Within Hartree-Fock, orthorhombic CaMgC₃ (Pmn2₁) (remark: doubtful: the cell and its end members may not have kept one structure) is found to have an energy relative to the composition-weighted average of Mg₂C₃ and Ca₂C₃ in their Pnnm forms of 46.79 meV/atom.